First-principles data

We ran r²SCAN+rVV10 with HSE06 band edges on a substitutional Fe impurity at the Te site (Fe_Te) in smirnite (Bi₂O₅Te) (defect formation energy minimized over growth conditions) and found that its defect formation energy ΔHD,q (q = +2, EF = EV) is -0.41 eV and its defect formation energy ΔHD,q (q = +1, EF = EV) is 1.67 eV. We ran r²SCAN with HSE06 band edges on Ti on Y's site in YF3 (P63/m) (in the growth that favours it most) (remark: further charges may be stable) and found that its defect formation energy ΔHD,q (q = 0, EF = EV) is 1.21 eV. When Ba on Pt's site in Ba2PtZrO6 (Fm-3m) (in the growth that favours it most) is calculated with r²SCAN with HSE06 band edges (remark: further charges may be stable), the defect formation energy ΔHD,q (q = -1, EF = EV) is 6.90 eV and the defect formation energy ΔHD,q (q = -2, EF = EV) is 7.79 eV. When a substitutional Eu impurity at the In site (Eu_In) in cubic Ge₂In₆O₉Pt (Fm3̄m, No. 225) (defect formation energy minimized over growth conditions) is calculated with r²SCAN with HSE06 band edges, the defect formation energy ΔHD,q (q = +2, EF = EV) is 0.01 eV and the defect formation energy ΔHD,q (q = +1, EF = EV) is 0.32 eV. When the Zn self-interstitial (Znᵢ) in ilmenite O₃SnZn (defect formation energy minimized over growth conditions) is calculated with r²SCAN with HSE06 band edges (remark: further charges may be stable), the defect formation energy ΔHD,q (q = +1, EF = EV) is -1.03 eV. We ran r²SCAN with HSE06 band edges on interstitial Sr in Li4SrP2 (R-3m) (in the growth that favours it most) (remark: further charges may be stable) and found that its defect formation energy ΔHD,q (q = +2, EF = EV) is -0.55 eV, its defect formation energy ΔHD,q (q = +1, EF = EV) is 0.99 eV and its defect formation energy ΔHD,q (q = 0, EF = EV) is 2.62 eV. We ran r²SCAN with HSE06 band edges on the O self-interstitial (Oᵢ) in orthorhombic molybdenum oxide (MoO₃) (Pna2₁, No. 33) (defect formation energy minimized over growth conditions) (remark: further charges may be stable) and found that its defect formation energy ΔHD,q (q = +2, EF = EV) is -0.39 eV and its defect formation energy ΔHD,q (q = +1, EF = EV) is 1.03 eV. When a Ga-on-Zn antisite defect (Ga_Zn) in tetragonal silver zinc gallium oxide (AgZn₂GaO₄) (I4̄2m, No. 121) (host decomposition products as atomic reservoirs) is calculated with r²SCAN with HSE06 band edges (remark: further charges may be stable), the defect formation energy ΔHD,q (q = +1, EF = EV) is -0.65 eV. We ran r²SCAN with HSE06 band edges on a missing Nb atom (v_Nb) in triclinic niobium molybdenum oxide (Nb₂MoO₈) (P1, No. 1) (1a site at x = 0.37, y = 0.13, z = 0.26, growth conditions giving the lowest defect formation energy) (remark: further charges may be stable) and found that its defect formation energy ΔHD,q (q = +1, EF = EV) is 4.23 eV, its defect formation energy ΔHD,q (q = 0, EF = EV) is 5.49 eV, its defect formation energy ΔHD,q (q = -1, EF = EV) is 7.13 eV, its defect formation energy ΔHD,q (q = -2, EF = EV) is 9.83 eV, its defect formation energy ΔHD,q (q = -3, EF = EV) is 12.14 eV and its defect formation energy ΔHD,q (q = -4, EF = EV) is 14.84 eV. When a substitutional N impurity at the O site (N_O) in orthorhombic BaO₃Ti (Wyckoff 4e, fractional coordinates (0.5, 0.24, 0.27), defect formation energy minimized over allowed chemical potentials) is calculated with r²SCAN with HSE06 band edges (remark: By its imaginary polar vibration the perfect crystal would distort at 0 K, and these numbers are for the undistorted form), the defect formation energy ΔHD,q (q = +3, EF = EV) is -2.63 eV and the defect formation energy ΔHD,q (q = +2, EF = EV) is -1.11 eV. We ran r²SCAN with HSE06 band edges on a substitutional S impurity at the O site (S_O) in alpha-Li₂O (defect formation energy minimized over growth conditions) and found that its defect formation energy ΔHD,q (q = +2, EF = EV) is 1.39 eV. We ran r²SCAN with HSE06 band edges on the Ba self-interstitial (Baᵢ) in tetragonal barium zirconium oxide (BaZrO₃) (I4/mcm, No. 140) (defect formation energy minimized over growth conditions) and found that its defect formation energy ΔHD,q (q = +2, EF = EV) is -0.60 eV.